{"formula": "(Bi0.3665As0.6335)2Te3", "sg": "#166", "case": "random substitutional alloy", "xc": "HSE06", "band gap to the lowest conduction band at (0.5, 0, 0.5) on the Brillouin zone boundary [eV]": 1.03, "conduction band edge near k = (0.13, 0.13, 0) relative to the VBM [eV]": 1.04}